clean WC(0001) (W-terminated), MoCl5 adsorbed on a full inhibitor layer of (dimethylamino)trimethylsilane (bound by SiMe3(NMe2) → SiC4H12N* + CH3*; 1.1 per nm²), 0.88 nm² cell by r2SCAN+rVV10 (remark: not checked against measurements) → adsorption energy for molecular (undissociated) adsorption, negative if favorable -4.17 eV
clean Ru(0001), bis(ethylcyclopentadienyl)ruthenium adsorbed on a full inhibitor layer of pinacolborane (bound by HBpin → BC6H12O2* + ½ H2; 2.5 per nm²), less one molecule per cell,, 1.57 nm² cell by r2SCAN+rVV10 (remark: not checked against measurements) → adsorption energy for molecular (undissociated) adsorption, negative if favorable -0.58 eV